Q: What does HSE12s give for HfZr$_2$Pt$_3$Ni$_3$Zn$_3$ (Imm2, no. 44) (remark: doubtful: the cell and its end members may not have kept one structure)?
A: The ΔE$_{mix}$ vs. F$\bar{4}$3m HfPtNiZn and F$\bar{4}$3m ZrPtNiZn is 0.069 meV/atom.